{"compound": "substitutional N at the O site in low-density amorphous InGaZnO4 (ρ = 4.75 g/cm³)", "system": "O site, original bond lengths 1.82 Å (Ga), 2.07 Å (In), 2.17 Å (In)", "method": "HSE06 (relaxed in HSE06)", "remark": "a learned potential made the glass; not checked against measurements, and a related check on crystals missed; one site in one model", "effective correlation energy U [eV]": 1.24}
{"compound": "interstitial C near the interface of SiO2 on the polar faces of 4H-SiC", "system": "6.8 Å into the 4H-SiC from interface 1, the Si face, (0001), of 4H-SiC against SiO2, bonded to 1 C + 2 Si at charge +2, bonded to 1 C + 3 Si at charge -2", "method": "r2SCAN", "remark": "one site in one model; the same calculation in HSE06 missed its lab check", "effective correlation energy U (charge 0) [eV]": 0.75, "effective correlation energy U (charge -1) [eV]": 0.37}
{"compound": "silicon monovacancy near the interface of SiO2 with the (110) face of silicon", "system": "d = 1.0 Å into Si from interface 1, site coordinated by 1 O and 3 Si atoms", "method": "HSE06", "remark": "one site in one model; includes a wider rearrangement of the stack; not converged with the cell's size; this method missed its lab check", "effective correlation energy U (charge +1) [eV]": 0.22}